Computed values

Sc5Co4Pb (P4/mmm) was studied in PET-OMat-S (machine-learned potential), where its G_Hill equals 39.55 GPa, its E_Hill equals 103.4 GPa, its C11 equals 169.3 GPa, its C12 equals 49.37 GPa, its C13 equals 56.41 GPa and its C33 equals 143.2 GPa.
LiNbO3-type MgTiO3 (R3c) (-1% biaxial strain in the (0001) plane) was studied in hybrid DFT (HSE06), where its lattice strain perpendicular to the (0001) planes equals 0.691 %.
Within rev-vdW-DF2, Fe7Mn3PdNi3 (P4mm) (remark: doubtful: it includes the strain energy of another functional's geometry) is found to have an E_f of 0.01 eV/atom.
Within vdW-DF-cx, Sn3Si2GeN8 (Cm) is found to have a me* of 0.24 mₑ.
Na2ZnSiSe4 (I-4) (at 4 GPa) was studied in hybrid DFT (HSE06), where its me* equals 0.22 mₑ.
Within DFT (r2SCAN), Cs2Cd2AsBi (P4mm) is found to have a N(E) within ~0.2 eV of EF of 0.073 states/eV per atom.
Within DFT-PBEsol, Sr4Bi2S (I4/mmm) is found to have a Debye temperature ΘD from the average sound velocity of 195.6 K and a harmonic average of the effective mass of holes over crystal directions of 0.123 mₑ.
Within hybrid DFT (HSE06), Cr3Co7 (C2/m) (in the Cr3Ir7 lattice) is found to have a net magnetization of 2.50 μ_B/atom.
MnFe3Ni8 (Fmmm) was studied in MACE-MPA-0 (machine-learned potential), where its E_f equals -0.06 eV/atom.
Within hybrid DFT (HSE06), MgPbZn2Se2S2 (Cm) is found to have an E_f of -0.84 eV/atom.
ordered Tl2Se2.5Te0.5 (I4/m) was studied in hybrid DFT (HSE06), where its N(E) within ~0.2 eV of EF equals 0.371 states/eV per atom.
Within DFT (r2SCAN), Hf5C4N (R-3m) is found to have a theoretical density of 12.84 g cm⁻³, a ⟨dNN⟩ of 2.283 Å, a lattice parameter a of 3.270 Å, a length of lattice vector c of 39.97 Å and an average of the 6 shortest interatomic distances from the N site of 2.333 Å.